DFT results

CaPd4Ag8 [I4/mmm] was studied in r2SCAN meta-GGA, where its average interband ε₂ between 800 and 2500 nm equals 32. NaYB12 [Fm-3m] was studied in r2SCAN meta-GGA, where its average interband ε₂ between 800 and 2500 nm equals 0.02.